HfZrO4 (HZO) (Pc), Ga-Si pair (Ga_Hf–Si_Hf), polar orthorhombic phase, Hf and Zr in alternate (001) planes, charge 0, spin 1/2, about C1 symmetry, nucleus: Zr with 7 O at 2.01 to 2.39 Å, 2.39 Å from the atom with the most spin by DD-PBE0 on HSE06 geometries (remark: a lower, rearranged state exists; the isotropic part is numerically unsure by about 3 MHz; the isotropic part lacks core polarization) → a_iso(⁹¹Zr) 3.16 MHz